| Crystal | Symmetry | Functional | Remark | Mean electron mass [m_e] |
|---|---|---|---|---|
| Ga2 In3 P7 Tl2 | R3m, No. 160 | HSE06 | - | 0.06 |
| Ga1 Na3 O8 P2 | C2/m, No. 12 | r²SCAN+D3(BJ)-ATM | - | 0.49 |
| Bi2 S2 Se1 | Pnnm, No. 58 | mBEEF | doubtful | 0.18 |
| Ba3 Se4 Sr3 Te2 | C2, No. 5 | r²SCAN | doubtful | 0.40 |
| As1 Li1 O5 Zr1 | C2/c, No. 15 | HSE06 | - | 0.61 |
| Ag1 Cu2 Rb1 Se1 Te1 | Cm, No. 8 | LDA | - | 0.37 |
| Mg4ZnSe5 | R3m | r²SCAN+D4 | - | 0.20 |
| F6 Mn1 Sn1 | Fm-3m, No. 225 | r²SCAN | not the ground state | 0.55 |
| Ga2 In1 N5 Sc2 | I4mm, No. 107 | LDA | doubtful | 0.11 |
| Ca3 Ge1 O5 | P-43m, No. 215 | PBEsol | - | 0.42 |
| Cs1 Na1 O4 Os1 | I-4, No. 82 | optPBE-vdW | - | 3.85 |
| C4 Ge3 Ti1 | P3m1, No. 156 | PBEsol | - | 0.68 |